Task: estimate the PBEsol result for Sr<sub>2</sub>ZrTiO<sub>6</sub> in #123 (P4/mmm order with 67% unlike pairs).
Answer: ρ 5.285 g/cm³ and average distance from each atom to its closest neighbor 2.138 Å